First-principles data

HSE06 gives a neutral N interstitial in Y2ScZr3N6 (C2/m) (36-atom cell, from the pure elements) (remark: doubtful: it includes the strain energy of another functional's geometry) a formation energy of 2.7 eV.

r²SCAN predicts that a substitutional In impurity at the Mo site (In_Mo) in MoMgF6 (R-3) (1/4 substitution) (remark: doubtful: the average over energy may be far from the value at the Fermi level itself, and can even change the other way) has a density of electronic states g(E) within roughly 0.4 eV on either side of the Fermi level of 0.256 states/eV per atom.

HSE06 predicts that a substitutional H impurity at the O site (H_O) (6-fold site) in Nb4BaO6 (P4/mmm) (1/24 substitution) has a density of electronic states g(E) within roughly 0.4 eV on either side of the Fermi level of 0.149 states/eV per atom.

PBEsol gives a film with its surfaces parallel to the (010) planes of Co6TaTi5 (roughly 12 Å in thickness, a {110} face of the cubic parent, outermost cobalt substituted with platinum) (remark: doubtful) a density of electronic states g(E) within roughly 0.2 eV on either side of the Fermi level of 1.027 states/eV per atom, a spin polarisation of the electronic states near the Fermi level of 9.08 % and a highest spin magnetic moment among all atomic sites of 0.686 μB.

LDA gives a neutral Ru vacancy defect (Vac_Ru) in FeRuMgP2 (I-4m2) (25 atoms per supercell) a density of electronic states g(E) within roughly 0.4 eV on either side of the Fermi level of 0.589 states/eV per atom.

r²SCAN predicts that the PdRh4Ta5(101) surface (P4/mmm) (8.4 Å thick film) has a density of electronic states g(E) within roughly 0.2 eV on either side of the Fermi level of 0.788 states/eV per atom.

PBEsol gives the Ag8AuPt2(100) surface (C2/m) (14.0 Å thick film) a work function of 5.0 eV.

r2SCAN+rVV10 predicts that the SrCF(010) surface (C2/m) (10.2 Å thick film) has a surface energy of 0.8 J/m2.

rev-vdW-DF2 predicts that a substitutional Se impurity at the S site (Se_S) (site 1 of 2) in IrKS2 (R3m) (1/14 substitution) has a theoretical largest energy gap near the Fermi level of 1.094 eV and a theoretical E_gap (HOMO-LUMO) of 1.094 eV.

HISS+SOC predicts that the (101) surface of PtAl4Ge (P4/mmm) (13.8 Å film) (remark: doubtful: it includes the strain energy of another functional's geometry) has a surface energy of 1.0 J/m2.

r²SCAN predicts that the (001) surface of Pb4S3Se (P21/m) (11.9 Å film) has an ionization potential of 4.6 eV.

PBEsol gives the Al4Ni2Ru3Nb(010) surface (Amm2) (8.4 Å thick film) a surface energy of 2.3 J/m2.